Task: estimate the harmonic transition-state theory on r2SCAN+rVV10//rev-vdW-DF2 result for the reaction (EtCp)* → cyclo[C(CHCH3)CHCHCHCH]* + H* on Ir(211) (remark: the same calculation in rev-vdW-DF2 missed its lab check on barriers; the barrier may be too low, as DFT didn't follow the whole path).
Answer: log₁₀ of the forward rate constant k_f (s⁻¹) at 200 °C 9.6, log₁₀ of the forward rate constant k_f (s⁻¹) at 300 °C 10.1, log₁₀ of the forward rate constant k_f (s⁻¹) at 400 °C 10.5 and log₁₀(k_−1/s⁻¹), reverse step, per site with θ = 1 for each reacting adsorbate, T = 300 °C 3.3

Q: What does HSE06 + one-dimensional multiphonon theory give for an oxygen–gallium divacancy (VO–VGa) in Ga1 In1 O4 Zn1 (P2/m) (cation-ordered model, O sublattice site surrounded by 2 Ga + 2 Zn at 1.99 Å on average, spin moment 1 μB at charge +2 and 2 μB at charge +1, higher-energy local minimum at charge +2) (remark: may be a broken-symmetry spin state; one charge is never the lowest (negative U); other routes probably dominate; such values missed their lab check badly, and real capture can be far faster)?
A: The electron trapping cross-section at room temperature, direct multiphonon mechanism, trap charge +2 before capture is 5e-24 cm², the electron trapping cross-section at 450 K, direct multiphonon mechanism, trap charge +2 before capture is 7.7e-23 cm², the electron trapping coefficient at room temperature via direct multiphonon emission, trap charge state +2 prior to capture is 1.2e-16 cm³/s, the activation energy of the electron capture cross-section near 300 K, charge state +2 is 0.15 eV, the direct non-radiative multiphonon capture cross-section for holes at room temperature, defect initially in charge state +1 is 5e-22 cm² and the direct non-radiative multiphonon capture cross-section for holes at 150 K, defect initially in charge state +1 is 7.3e-24 cm².

Q: What does r2SCAN+rVV10 give for the reaction Mo(cht)(CO)3 → Mo(cht)(CO)2* + CO (Mo(cht)(CO)3 = tricarbonyl(cycloheptatriene)molybdenum) at a full inhibitor layer of bis(dimethylamino)dimethylsilane (bound by SiMe2(NMe2)2 + H* → SiC4H12N* + C2H7N; 2.1 per nm²), less one molecule per cell, on amorphous SiO2 with 4.1 OH/nm² (A = 1.45 nm² per cell) (remark: an unconfirmed saddle; one patch of a glass that a learned potential made; the reference layer relaxed to a lower form; the slab has a lower form)?
A: The Bader net atomic charge of the reacting O at the saddle point is -1.67 e, the Bader net atomic charge of the reacting Mo at the saddle point is 1.34 e and the Bader net atomic charge of the reacting C at the saddle point is 1.16 e.

Task: estimate the rev-vdW-DF2 result for the H-WSTe/WSe2 heterobilayer with AbA BaB stacking (top layer Te-W-S from the bottom up) (stacking notation starts at the bottom, capitals mark anions, common in-plane lattice imposed on the layers) (remark: not checked against measurements; sensitive to the choice of valence shells).
Answer: interlayer distance between facing atomic planes 3.317 Å

Q: What does DD-PBE0 on HSE06 geometries give for the Se–vacancy pair (VSi–SeSi) in Si-I (charge 0, spin 1, about C3v symmetry, nucleus: Si with 4 Si at 2.35 to 2.37 Å, 2.37 Å from the atom with the most spin, mean of 6 alike) (remark: the ground state is unsure; the isotropic part lacks core polarization)?
A: The ²⁹Si isotropic hyperfine coupling constant is -10.5 MHz and the anisotropic part b of the silicon-29 hyperfine interaction (where A∥ = a + 2b) is -2.32 MHz.

Q: What does DFT (r2SCAN) give for GaAs (F-43m) with Ge on 3.7% of the As sites (8.1×10²⁰ cm⁻³) (periodic array of neutral dopants, at the undoped r2SCAN lattice, no spin-orbit coupling) (remark: not checked against measurements)?
A: The doping-induced shift of the lowest sublevel of the split valence band edge is -0.552 eV, the spectral weight in the lowest-energy level arising from valence band edge splitting is 9 %, the ΔE on doping of the 2nd-lowest split VBM level is 0.157 eV and the Bloch spectral weight of the second level of the split VBM in order of increasing energy is 90 %.

Q: What does DFT (r2SCAN) give for Zr-site Re (ReZr) in monoclinic ZrO2 (P21/c) (total magnetic moment 2 μB for q = -1 and 1 μB for q = -2, metastable configuration at q = -2) (remark: one charge is never the lowest (negative U); one charge would lose its carrier to a band)?
A: The mass-weighted displacement ΔQ between charge states -1 and -2 is 5.08 amu^½ Å and the largest shift in atomic position between the relaxed -1 and -2 charge states is 0.35 Å.

Task: estimate the PBEsol on HSE06 geometries result for interstitial H (charge +1; 1.5 Å into the amorphous SiO2 from the interface; nearest its centre are H at 0.0 Å, O at 1.0 Å and O at 2.1 Å) in a stack of monoclinic HfO2(001)/amorphous SiO2 stack (remark: atoms' shifts narrowly missed their lab check; one small model of the interface).
Answer: initial-state O 1s XPS shift produced by the defect at a single atomic site 1.0 Å from its center 1.80 eV, initial-state O 1s XPS shift produced by the defect at a single atomic site 2.1 Å from its center 0.48 eV, initial-state Si 2p XPS shift produced by the defect at a single atomic site 2.3 Å from its center 1.24 eV, initial-state Hf 4f XPS shift produced by the defect at a single atomic site 2.8 Å from its center 0.78 eV, initial-state O 1s XPS shift produced by the defect at a single atomic site 3.0 Å from its center 0.38 eV and initial-state O 1s XPS shift produced by the defect at a single atomic site 3.1 Å from its center 0.39 eV

Q: What does rev-vdW-DF2 with HSE06 band edges give for interstitial Mn in wurtzite AlN (P63mc) (with the pure elements as reservoirs) (remark: a lower state may be missing; not checked against measurements)?
A: The defect formation energy with E_F halfway between the VBM and CBM is 5.81 eV and the equilibrium charge state for a mid-gap Fermi level is 1 e.

Task: estimate the LAK on r2SCAN geometries result for an In atom (neighbours O at 2.13, 2.14, 2.18, 2.25, 2.30 and 2.64 Å; nearest metal Zn at 2.88 Å; 4.76 Å from the defect) at an O vacancy (charge +1; the missing O was bonded to 1 Ga and 2 Zn; nearest metals Zn at 1.8 Å, Ga at 1.9 Å, Zn at 2.3 Å, Zn at 3.5 Å and Zn at 3.6 Å) in amorphous In-Ga-Zn oxide (In:Ga:Zn = 1:1:4) (remark: not checked against measurements; a learned potential made the glass; the isotropic part lacks core polarization; this form is never the stable one in HSE06).
Answer: ¹¹⁵In hyperfine tensor average (A_xx + A_yy + A_zz)/3 21.2 MHz, weakest principal hyperfine coupling to the indium-115 nucleus 20.1 MHz, principal value of A(¹¹⁵In) with the second-largest magnitude 20.4 MHz and principal value of A(¹¹⁵In) with the largest magnitude 23.1 MHz

Q: What does DFT (r2SCAN) give for an O atom (bonded to 4 In; 3.16 Å from the defect) at an O vacancy holding one H (charge +1; as H on metal; the missing O was bonded to 2 In and 2 Zn; nearest metals Zn at 2.2 Å, In at 2.2 Å, Zn at 2.6 Å, Zn at 2.6 Å and In at 2.7 Å) in amorphous In-Ga-Zn-O (In:Ga:Zn = 5:1:6) (remark: such values missed their lab check; a learned potential made the glass)?
A: The NQCC C_Q for ¹⁷O is 3.87 MHz and the asymmetry η_Q of the quadrupole coupling tensor is 0.58.

Task: estimate the r2SCAN+rVV10 result for rutile TiO2 with 1 Ti replaced by Mg and 1 oxygen vacancy in a supercell of 8 formula units (lowest-energy configuration found, relaxed to zero stress, space group Cm) (remark: not checked against measurements).
Answer: average Mg bond length 1.989 Å, minimum first-shell bond length R_min of Mg 1.973 Å, Mg-site ECoN 5, max. Mg displacement from ideal site 0.14 Å, average Ti bond length 1.931 Å and minimum first-shell bond length R_min of Ti 1.745 Å

Task: estimate the harmonic transition-state theory on optB88-vdW//rev-vdW-DF2 result for Al(CH3CH(CH2)CH3)* → Al* + CH3CH(CH2)CH3* on Al/Rh-terminated RhAl(110) (remark: the same calculation in rev-vdW-DF2 missed its lab check on barriers).
Answer: log₁₀ of the forward rate constant k_f (s⁻¹) at 200 °C -2.3, log₁₀ of the forward rate constant k_f (s⁻¹) at 300 °C 0.2, log₁₀ of the forward rate constant k_f (s⁻¹) at 400 °C 2.0 and log₁₀(k_−1/s⁻¹), reverse step, per site with θ = 1 for each reacting adsorbate, T = 300 °C 8.1

Q: What does ωB97M-V//ωB97X-D3(BJ) give for the gas-phase dissociative ionization e⁻ + Si(vinyl)2 → Si(vinyl)⁺ + C2H3 + 2 e⁻ (remark: not checked against measurements)?
A: The minimum energy thermochemically required for the reaction at 0 K is 10.25 eV.

Q: What does transition-state theory on rev-vdW-DF2 with r2SCAN+rVV10's prefactor give for a single P atom adsorbed on clean InP(110) (remark: the same calculation in r2SCAN+rVV10 missed its lab check on barriers)?
A: The hopping rate per path in the easiest direction at 25 °C is 14000 s⁻¹, the hopping rate per path in the easiest direction at 100 °C is 820000 s⁻¹, the hopping rate per path in the easiest direction at 250 °C is 8.4e+07 s⁻¹ and the hopping rate per path in the easiest direction at 400 °C is 1.1e+09 s⁻¹.

Task: estimate the LAK + Landauer transport result for the hcp Ru(0001) / D513 Ni2Al3(11-20) junction (layers listed bottom to top, 11:2 commensurate supercell, up to 2.3% strain, close-packed directions misaligned by 2° between successive crystals) (remark: the same calculation in r2SCAN missed its lab check on sharp joins of pure metals; an idealized interface).
Answer: RA 2.54 fΩ m², average probability that an electron coming from the lower Ru is reflected 84.4 %, R̄ for electrons incident from the upper Ni2Al3 50.8 % and area-normalised Landauer conductance, G/A 0.2664 ×10¹⁵ S/m²

Task: estimate the DFT (PBEsol) result for HfO2:Cd (6.25 cat%) in the monoclinic P21/c phase with compensating V_O on 3.12% of sites (zero external stress, random alloy modelled by one Hf30Cd2O62 SQS).
Answer: ε_r^S (static, mean) 17.9, lowest principal clamped static permittivity ε^S 15.4, middle eigenvalue of the static dielectric tensor at fixed strain 18.7 and largest eigenvalue of the static dielectric tensor at fixed strain 19.8

Q: What does harmonic transition-state theory on optB88-vdW//rev-vdW-DF2 give for Cl atom transfer from adsorbed SiClCH3 to the Si-terminated (112) surface of tetragonal MoSi2, leaving SiCH3* (remark: the same calculation in rev-vdW-DF2 missed its lab check on barriers; the surface itself rearranges)?
A: The log₁₀(k_−1/s⁻¹), reverse step, per site with θ = 1 for each reacting adsorbate, T = 300 °C is 7.4.

Q: What does B2GP-PLYP-D3(BJ)//ωB97X-D3(BJ) give for the gas-phase ion-pair formation e⁻ + HfCl3(OEt) → HfCl2(OEt)⁺ + Cl⁻ + e⁻ (remark: not checked against measurements)?
A: The minimum energy thermochemically required for the reaction at 0 K is 8.82 eV.

Q: What does r2SCAN+SOC give for NaLuPd6O8 (Pm-3) (r2SCAN structure) (remark: it has a gap, or nearly one, in some functional, so may be no metal)?
A: The G/A (ballistic) across (001) is 0.0692 ×10¹⁵ S/m², the G/A (ballistic) across (110) is 0.0716 ×10¹⁵ S/m² and the G/A (ballistic) across (111) is 0.0717 ×10¹⁵ S/m².

Task: estimate the DFT (r2SCAN) result for an O atom (bonded to 3 In and 1 Zn; 2.77 Å from the defect) at an O vacancy holding one H (charge -1; as H on metal; the missing O was bonded to 4 In; nearest metals In at 1.7 Å, In at 1.9 Å, In at 2.2 Å, In at 3.1 Å and In at 3.7 Å) in amorphous In-Ga-Zn-O (In:Ga:Zn = 10:1:1) (remark: not checked against measurements; a learned potential made the glass; it may ionize in a larger cell; metals trap two of the electrons, and in HSE06 such forms are almost never as stable as charge +1; without the cell's charged background, about 0.2 eV higher per unit of positive charge; with the core hole its sign may differ).
Answer: initial-state O 1s core-level shift (CLS) from the mean O binding energy in the defect-free film 0.39 eV and initial-state O 1s core-level binding energy shift relative to the same atom in the defect-free structure -0.10 eV

Task: estimate the r2SCAN ΔSCF on r2SCAN+rVV10 geometries result for a Ru atom (in C8H8O2Ru; bonded to 6 C, and to 3 Cu of the surface) of reacted tricarbonyl(1,3-cyclohexadiene)ruthenium (split into C8H8O2Ru (on Cu) and CO (on Cu)) on bare Cu(111) surface (adsorption density 1.14 nm⁻²) (remark: not checked against measurements; other products may be lower; less sure for a transition metal in a compound).
Answer: core-level Ru 3d5/2 binding-energy shift (relative to Ru bonded to 7 C in gaseous Ru(chd)(CO)3, after adding the adsorbate-free surface's work function) -2.06 eV, initial-state part of the Ru 3d5/2 shift (relative to Ru bonded to 7 C in gaseous Ru(chd)(CO)3, after adding the adsorbate-free surface's work function) 0.35 eV and final-state (screening) part of the Ru 3d5/2 shift (relative to Ru bonded to 7 C in gaseous Ru(chd)(CO)3, after adding the adsorbate-free surface's work function) -2.41 eV

Q: What does PBEsol (partly with r2SCAN force constants) + T-matrix and Boltzmann transport give for Ga-site Zr (ZrGa) in hexagonal GaN (q = +1, defect density 1×10²⁰ cm⁻³, without phonon-carrier scattering) (remark: the same calculation in r2SCAN missed its lab check on dopants that give free carriers; from a small supercell, whose images affect the defect strongly)?
A: The average mass-only phonon-defect scattering rate at 1 THz is 0.0048 ns⁻¹, the average mass-only phonon-defect scattering rate at 1.5 THz is 0.026 ns⁻¹, the average mass-only phonon-defect scattering rate at 2 THz is 0.093 ns⁻¹, the average mass-only phonon-defect scattering rate at 3 THz is 0.73 ns⁻¹, the average mass-only phonon-defect scattering rate at 4 THz is 6.0 ns⁻¹ and the average mass-only phonon-defect scattering rate at 6 THz is 7.6 ns⁻¹.

Q: What does DFT (r2SCAN) give for N4 Si3 (P63/m) (β-Si3N4 prototype, sheared along [0001] on (01-10), all other stresses zero)?
A: The τ_true(γ = 21%) is 20.4 GPa, the τ_true(γ = 23.1%) is 21.6 GPa, the τ_true(γ = 23.8%) is 21.7 GPa, the τ_true(γ = 24.5%) is 21.6 GPa and the τ_true(γ = 24.9%) is 20.9 GPa.